Simulation summary

crystal; system; method; remark; result
SiH₂I* on iPr-amd-precovered Si-terminated CoSi₂(111) (1.3 iPr-amd per nm²); 1.49 nm² cell, iPr-amd: N,N'-diisopropylacetamidinate; rev-vdW-DF2; -; "total net Bader charge summed over the adsorbate atoms -0.19 e; adsorption-induced work function shift Δφ 0.12 eV; highest adsorbate normal-mode frequency (harmonic approximation) 2150 cm⁻¹"
CF2 adsorbed on bare Nb(110); coverage 0.81 per nm², intact; rev-vdW-DF2; at best metastable, as a reacted form is lower in r2SCAN+rVV10; shortest C(adsorbate)-Nb(surface) bond length 2.14 angstrom
interstitial hydrogen near the interface between GeO₂ and Ge(110); interface 1, 7.7 Å deep in Ge, 2 bonded Ge neighbours when charged +1, 1 when charged -1; HISS; "one site in one model; its depth differs with its charge; the same calculation in HSE06 missed its lab check"; Hubbard U of the defect level, U_eff, with q = 0 as the middle charge state -0.56 eV
[Hf(HPO₄)(H₂O)₆]²⁺ = [Hf(HPO₄)(OH)(H₂O)₄]⁺ + H₂O + H⁺ (aqueous); ligand, in any protonation state: phosphate; PBE0-D3(BJ)/SMD//B3LYP-D4 with 12 explicit outer waters; "the same calculation in ωB97M-V/SMD missed its lab check; the method's mean absolute error on like measurements is 2.2 log units"; pK_a at 25 °C -1.8
NH₂/NH₃-terminated AlN(0001) (3:1, one ligand on every top Al) after HCl adsorption at 1.0 nm⁻²; 1.00 nm² surface cell; r²SCAN+rVV10; "a rebuilt layer, which a real surface needn't reach; the polar slab has an unscreened field"; back-bond scission count per cell 3
the reaction CH2N* → CH2* + N* on Mo/Si-terminated tetragonal MoSi2(110); -; r²SCAN+rVV10//rev-vdW-DF2; the same calculation in rev-vdW-DF2 missed its lab check; forward activation barrier from the adsorbed reactant 1.35 eV
YF₃(010) with a single YF₃ unit added; reaction Y(acac)2* + F* + Sn(acac)2(g) → Y(acac)3* + SnF(acac)(g) at the added Y atom (originally bonded to 6 F), 1.66 nm² surface cell; HSE06-D3(BJ)//r²SCAN+rVV10; not checked against measurements; energy change on ligand uptake -0.26 eV
copper substituting for cobalt at the coincidence interface of B20-structure CoSi(001) with Ta-terminated TaN(0001) of WC type; one solute atom per 1.54 nm², with TaN strained -0.5% and -1.5% to fit a 8:21 surface-cell match at 0° rotation; r2SCAN; "this method missed its lab check; an idealized interface, with no sites tried inside the TaN; r2SCAN probably overstates its magnetism; the host has moments that may be an artifact; the interface was relaxed in a higher electronic state; the conductor would break within itself first"; "Rice-Wang ΔW_sep per solute, solute retained on the cleaved CoSi surface (< 0 embrittling) -0.45 eV; change in work of separation per unit area, solute on the CoSi fracture surface -0.05 J m⁻²"